{"formula": "antifluorite Li2Te", "xc": "PBEsol", "remark": "without LO-TO splitting", "maximum zone-center phonon frequency (no LO-TO splitting) [1/cm]": 305}
{"formula": "Co-Pt-Cu compound CoPt2Cu", "sg": "I-4m2, tetragonal", "xc": "EAM (force field)", "remark": "without LO-TO splitting", "maximum zone-center phonon frequency (no LO-TO splitting) [1/cm]": 234}